Computed values

Task: estimate the PBE result for Al3Hf2Sc2 (space group P6/mmm, No. 191) (remark: doubtful: it includes the strain energy of another functional's geometry).
Answer: formation enthalpy -0.35 eV atom⁻¹